Sc3NiPd2Sn3 (P-62m)
functional: r²SCAN
g(EF): 0.26 per eV per atom

SrBiAuSe3 (P21/m)
functional: r²SCAN+rVV10
g(EF): 0.082 per eV per atom

MgNi5P3 (Cmcm)
functional: r²SCAN
g(EF): 0.41 per eV per atom

SrRhSn5 (P4/mmm)
functional: r²SCAN
g(EF): 0.28 per eV per atom

Mg2PdAu8 (C2/m)
functional: r²SCAN
g(EF): 0.26 per eV per atom

LaAu2AlGe (P4/nmm)
functional: r²SCAN
g(EF): 0.34 per eV per atom

Sc5Au2 (Ibam)
functional: r²SCAN
g(EF): 0.45 per eV per atom

ScPtAu2 (I-4m2)
functional: r²SCAN
g(EF): 0.29 per eV per atom

Ag2Au3Sn (Cmmm)
functional: r²SCAN
g(EF): 0.28 per eV per atom

Zr2TeSe2 (C2/c)
functional: r²SCAN
g(EF): 0.57 per eV per atom

LiCaAlSi2 (I-4m2)
functional: r²SCAN
g(EF): 0.23 per eV per atom

Pt8Au (Immm)
functional: r²SCAN
g(EF): 1.52 per eV per atom